At the r²SCAN level, tetragonal TaIr₅Al₄ [P4/mmm, No. 123] shows a mean Bader charge (Ta) of 1.38 e, a mean Bader charge (Ir) of -2.11 e and a mean Bader charge (Al) of 2.29 e. At the r²SCAN level, BaSrMgF6 [P-31c] shows a mean Bader charge (Ba) of 1.75 e, a mean Bader charge (Sr) of 1.71 e, a mean Bader charge (Mg) of 1.79 e and a mean Bader charge (F) of -0.87 e. According to r2SCAN+U, tetragonal Rb₄NpO₅ [I4, No. 79] has a mean Bader charge (Rb) of 0.83 e, a mean Bader charge (Np) of 2.70 e and a mean Bader charge (O) of -1.21 e. At the r²SCAN level, orthorhombic La₃Ni₆Sb₅ [Pmmn, No. 59] shows a mean Bader charge (La) of 1.51 e, a mean Bader charge (Ni) of -0.33 e and a mean Bader charge (Sb) of -0.51 e. At the r²SCAN level, tetragonal Ta₂NbSb [P4₂/mmc, No. 131] shows a mean Bader charge (Ta) of 0.32 e, a mean Bader charge (Nb) of 0.45 e and a mean Bader charge (Sb) of -1.09 e. According to r²SCAN, tetragonal V₂Rh₉Cu [P4/mmm, No. 123] has a mean Bader charge (V) of 1.31 e, a mean Bader charge (Rh) of -0.32 e and a mean Bader charge (Cu) of 0.22 e. At the r²SCAN level, FeCo6Al5 [Cmmm] shows a mean Bader charge (Fe) of 0.30 e, a mean Bader charge (Co) of -1.70 e and a mean Bader charge (Al) of 1.98 e. According to r²SCAN, YbF2 [P42/mnm] has a mean Bader charge (Yb) of 1.74 e and a mean Bader charge (F) of -0.87 e. According to r2SCAN+U, BiMg2FeO6 [R3] has a mean Bader charge (Bi) of 2.55 e, a mean Bader charge (Mg) of 1.76 e, a mean Bader charge (Fe) of 1.95 e and a mean Bader charge (O) of -1.33 e. At the r²SCAN level, Sr2Cu3InGa4 [P-4m2] shows a mean Bader charge (Sr) of 1.36 e, a mean Bader charge (Cu) of -0.50 e, a mean Bader charge (In) of -0.10 e and a mean Bader charge (Ga) of -0.28 e. According to r2SCAN+rVV10, monoclinic CoNbTe₂ [P2₁/c, No. 14] has a mean Bader charge (Co) of -0.18 e, a mean Bader charge (Nb) of 1.12 e and a mean Bader charge (Te) of -0.47 e. At the r2SCAN+rVV10 level, monoclinic SrSn₃Se₄ [Pm, No. 6] shows a mean Bader charge (Sr) of 1.50 e, a mean Bader charge (Sn) of 0.85 e and a mean Bader charge (Se) of -1.02 e.